the reaction Ru(cymene)(chd)* + O* → Ru(cymene)* + cyclo[CH(O)CH2CH2CHCHCH]* on Ru(10-15) (chd: 1,3-cyclohexadiene, cymene: p-cymene) was studied in optB88-vdW//rev-vdW-DF2 (remark: this method puts whole depositions too far uphill), where its ΔrE for separately adsorbed species equals 0.48 eV. The reaction [C2H5O]* + Ru(EtCp)2 → EtCp* + [C2H5O]Ru(EtCp) (Ru(EtCp)2 = bis(ethylcyclopentadienyl)ruthenium) at a full inhibitor layer of ethanol (bound by EtOH + OH* → C2H5O* + H2O; 4.5 per nm²), less one molecule per cell, on hydroxylated monoclinic ZrO2(-111), with 4.5 bridging OH per nm² (1.33 nm² cell) was studied in ωB97M-V//r²SCAN+rVV10 (remark: not checked against measurements; the separated products may be too high), where its net reaction energy with reactants and products at infinite separation equals 3.15 eV. The reaction Ga-O + HF → Ga-F + H-O of one molecule with one Ga-O bond in amorphous InGaZnO4 (at one 1.92 Å bond picked as typical, with the attacked Ga bonded to 5 O, and the leaving O to 1 Ga, 2 Zn and 1 In at angles of 102°, 105° and 109° to the bond) was studied in rev-vdW-DF2 on r²SCAN+rVV10 geometries (remark: the same calculation in r2SCAN+rVV10 missed its lab check on reaction energies; a learned potential made the glass; other bonds change too; the search is unsure in glasses with a metal; the molecule falls apart with no barrier; the attacked bond doesn't fully break; includes a lasting rearrangement of the glass), where its ΔE_rxn (vs. free molecule + empty glass, negative = favourable) equals -0.32 eV. the reaction AlH(N(CH3)2)2* → Al(N(CH3)2)2* + H* on Al-terminated Al3Ta(110) was studied in r²SCAN+rVV10//rev-vdW-DF2 (remark: this method puts whole depositions too far uphill), where its ΔrE for separately adsorbed species equals 0.86 eV. the decomposition of SiCl3N(CH3)2* into SiCl2N(CH3)2* and Cl* over Si/Ti-terminated TiSi2(131) in the C54 phase (lattice constants ordered a < b < c) was studied in RPBE//rev-vdW-DF2 (remark: not checked against measurements), where its ΔrE for separately adsorbed species equals -1.98 eV. The etch step H(g) → H (on the site's own Si), with the surface's Ge-Si parted (the first reaction of H• near the Si-Ge dimer bond of (*Ge)(*GeH)(*Si)SiH) on Si0.5Ge0.5(100)-2×1 capped with one H per dimer atom (at a site where one Si atom starts bonded to H at 1.49, Si at 2.36, Ge at 2.40, Ge at 2.45 Å, 1.22 nm² cell) was studied in RPBE//r²SCAN+rVV10 (remark: not checked against measurements; one random arrangement of the alloy), where its ΔE from the separated reactants to the product equals -1.01 eV. Within RPBE//rev-vdW-DF2, CH3(a) → CH2(a) + H(a) on the Si-terminated (112) face of the tetragonal polymorph of MoSi2 (remark: not checked against measurements) is found to have a ΔrE for separately adsorbed species of 0.61 eV. Within rev-vdW-DF2, the surface reaction CoCl* + H* = Co* + HCl* on the Co/Si-terminated (100) facet of CoSi (remark: this method puts whole depositions too far uphill) is found to have a ΔrE for separately adsorbed species of 1.71 eV. the reaction (CH3)3CN* + O* → CH3C(CH2)(CH3)N* + OH* on Mo(321) was studied in RPBE//rev-vdW-DF2 (remark: not checked against measurements), where its ΔrE for separately adsorbed species equals 0.39 eV. the reaction Rh(MeCp)(chd)* + O* → Rh(chd)* + cyclo[C(CH3)(O)CHCHCHCH]* on Rh(111) (chd: 1,3-cyclohexadiene) was studied in RPBE//rev-vdW-DF2 (remark: this method puts whole depositions too far uphill), where its ΔrE for separately adsorbed species equals -0.84 eV. The reaction O-H* + O-AlMe2* → (O)2AlMe* + CH4 (later ligand exchange; following O-H* + AlMe3 → O-AlMe2* + CH4; the grafted Al is bonded to one O and one OH of the surface) on OH-terminated amorphous SiO2 (4.1 OH/nm²) (1.45 nm² cell) was studied in ωB97M-V//r²SCAN+rVV10 with a CCSD(T) cluster correction (remark: not checked against measurements; one patch of a glass that a learned potential made), where its overall reaction energy, products separated equals -0.71 eV, its reaction energy to the adsorbed products, before desorption equals -1.05 eV and its desorption energy of the gaseous product equals 0.33 eV. the reaction Mo((CH3)3CN)2* → Mo((CH3)3CN)* + (CH3)3CN* on Si-terminated Mo3Si(110) was studied in RPBE//rev-vdW-DF2 (remark: this method puts whole depositions too far uphill), where its ΔrE for separately adsorbed species equals 0.54 eV. Within RPBE//r²SCAN+rVV10, the etch step *Ni + *OH + HCl(g) → *Ni-Cl + H2O(g) (HCl turning OH into H2O; once the site has reacted with 1 HCl) on bare (100) facet of NiO (1.38 nm² cell) (remark: not checked against measurements; no Hubbard U; other bonds change too) is found to have an energy of reaction at the most favorable site found, from isolated reactants to desorbed products of -0.39 eV. Within r²SCAN+rVV10, the ligand transfer F* + AlCl3 → Cl* + AlFCl2, which hands Cl to a top Al atom (originally bonded to 3 O and 3 F) on fluorinated α-Al2O3(0001), with 15.3 F per nm² (1.37 nm² cell) (remark: not checked against measurements; a surface atom is also pulled from its site; the product has a lower form) is found to have a reaction energy ΔE = E(separated products) − E(separated reactants) of 2.63 eV and a product desorption energy of 1.77 eV. Within RPBE//rev-vdW-DF2, cyclo[CH2CH2CH2CH2CH]_ads → cyclo[CH2CH2CH2CHCH]_ads + H_ads at the Ni/Si-terminated NiSi(111) surface (remark: not checked against measurements) is found to have a ΔrE for separately adsorbed species of -0.03 eV. Within HSE06-D3(BJ)//r²SCAN+rVV10, the reaction O-H* + (O)2Sn(NMe2)2* → (O)3Sn(NMe2)* + HNMe2 (later ligand exchange; following O-H* + Sn(NMe2)4 → O-Sn(NMe2)3* + HNMe2 and then O-H* + O-Sn(NMe2)3* → (O)2Sn(NMe2)2* + HNMe2; the grafted Sn is bonded to two O of the surface) on hydroxylated (110) face of rutile SnO2 with 4.7 terminal OH and 4.7 bridging OH per nm² (1.29 nm² cell) (remark: not checked against measurements; charge probably enters the slab's conduction band, so it's sensitive to the k-mesh and method; sensitive to the slab's thickness; the proton has already passed before the step; the starting fragment isn't quite the equation's) is found to have a reaction energy to the adsorbed products, before desorption of 1.44 eV and a desorption energy of the gaseous product of 0.52 eV. the dissociation of cyclo[C(CH3)CH2CH2CH2CH2]* into cyclo[C(CH3)CH2CH2CH2CH]* and H* on the Si-terminated PtSi(011) surface (axes b < a < c) was studied in optB88-vdW//rev-vdW-DF2 (remark: not checked against measurements), where its ΔrE for separately adsorbed species equals -0.29 eV. Within HSE06-D3(BJ)//r²SCAN+rVV10, the reaction O-H* + Hf(NMe2)4 → O-Hf(NMe2)3* + HNMe2 (Hf(NMe2)4 = tetrakis(dimethylamido)hafnium) at a full inhibitor layer of ethanol (bound by EtOH + OH* → C2H5O* + H2O; 5.9 per nm²), less one molecule per cell, on a-HfO2 with a surface OH coverage of 6.7 per nm² (1.19 nm² cell) (remark: not checked against measurements; one patch of a glass that a learned potential made) is found to have an energy of the adsorbed products relative to the separated reactants of -0.36 eV. Within rev-vdW-DF2, the reaction TaNF4* → TaF4* + N* on N-terminated ε-TaN(10-11) (remark: this method puts whole depositions too far uphill) is found to have a ΔrE for separately adsorbed species of 0.46 eV. the reaction CH2NH2* → CH2* + NH2* on Al/Rh-terminated RhAl(110) was studied in rev-vdW-DF2 (remark: not checked against measurements), where its ΔrE for separately adsorbed species equals 0.15 eV. The reaction N-H* + Ru(tmm)(CO)3 → N-Ru(CO)3(tmm·H)* (Ru(tmm)(CO)3 = tricarbonyl(trimethylenemethane)ruthenium) at a full inhibitor layer of methanesulfonic acid (bound by MeSO3H + NH2* → CH3SO3* + NH3; 3.4 per nm²) on amorphous Si3N4 with 4.3×10¹⁴ cm⁻² NH2 and 4.3×10¹⁴ cm⁻² NH (1.16 nm² cell) was studied in optB88-vdW//r²SCAN+rVV10 (remark: not checked against measurements; its edge-sharing tetrahedra may be unusually reactive; one patch of a glass that a learned potential made; the slab has a lower form), where its energy of the adsorbed products relative to the separated reactants equals 0.71 eV. the reaction Ti(Cp)* → Ti(cyclo[CCHCHCHCH])* + H* on Al-terminated Al3Ti(110) was studied in optB88-vdW//rev-vdW-DF2 (remark: this method puts whole depositions too far uphill), where its ΔrE for separately adsorbed species equals 0.63 eV. the reaction Al(N(CH3)2)2(acac)* → Al(N(CH3)2)(acac)* + N(CH3)2* on Al-terminated RuAl(100) (acac: acetylacetonate) was studied in optB88-vdW//rev-vdW-DF2 (remark: this method puts whole depositions too far uphill), where its ΔrE for separately adsorbed species equals 0.04 eV. the elementary step CH3I* + * → CH3* + I* on NiSi2(111) with Si termination was studied in r²SCAN+rVV10//rev-vdW-DF2 (remark: not checked against measurements), where its ΔrE for separately adsorbed species equals -2.18 eV. Within RPBE//rev-vdW-DF2, the step in which adsorbed CH2CHCH and adsorbed O react to give adsorbed CH2CCH and adsorbed OH on Cu(111) (remark: not checked against measurements) is found to have a ΔrE for separately adsorbed species of -0.15 eV. Within rev-vdW-DF2, the reaction MoHCp2* → MoH(Cp)* + (Cp)* on Mo/N-terminated β-Mo2N(001) (remark: this method puts whole depositions too far uphill) is found to have a ΔrE for separately adsorbed species of -0.48 eV. CCHCHCCHC* dissociation into CHCCHCHC* and C* on Ir(111) was studied in r²SCAN+rVV10//rev-vdW-DF2 (remark: not checked against measurements), where its ΔrE for separately adsorbed species equals 0.10 eV. SiH3Cl* → SiH2Cl* + H* on Ru/Si-terminated RuSi(110) with the CsCl structure was studied in optB88-vdW//rev-vdW-DF2 (remark: not checked against measurements), where its ΔrE for separately adsorbed species equals -0.04 eV. the reaction HfBr3* → HfBr2* + Br* on Hf/N-terminated HfN(100) was studied in r²SCAN+rVV10//rev-vdW-DF2 (remark: this method puts whole depositions too far uphill; the program warned about an electronic state), where its ΔrE for separately adsorbed species equals -0.13 eV. Within RPBE//rev-vdW-DF2, the reaction iPr-dad* → 2 CH3CH(CH3)NCH* on Al/Co-terminated CoAl(110) (iPr-dad: 1,4-diisopropyl-1,4-diazabutadiene) (remark: not checked against measurements) is found to have a ΔrE for separately adsorbed species of -0.71 eV. Within RPBE//rev-vdW-DF2, decomposition of adsorbed CH3C(CH)CH to adsorbed CH3CCH and adsorbed CH on Al/Ir-terminated IrAl(110) (remark: not checked against measurements) is found to have a ΔrE for separately adsorbed species of 0.28 eV. the reaction HfCl4* → HfCl3* + Cl* on Si-terminated HfSi(210) (axes b < c < a) was studied in RPBE//rev-vdW-DF2 (remark: this method puts whole depositions too far uphill), where its ΔrE for separately adsorbed species equals -0.21 eV.